DFT results

| Crystal | System | Method | Remark | Harmonic vibrational wavenumber ν̃ [1/cm] |
|---|---|---|---|---|
| amorphous SiO2 with 4.1 OH/nm² | band of the antisymmetric C-H stretch of CH2 bonded to C and Si (mixed with the antisymmetric C-H stretch of CH2 bonded to two C; one mode per cell) at the reacting site after the step O-H* + O-Si(nPr)Cl2* → (O)2Si(nPr)Cl* + HCl (earlier: Si(nPr)Cl3 binds at O-H and loses Cl as HCl), A_cell = 1.5 nm² | PBEsol | such values missed their lab check in r2SCAN+rVV10; one small patch, and a learned potential made the glass; the product may have lower forms | 2974 |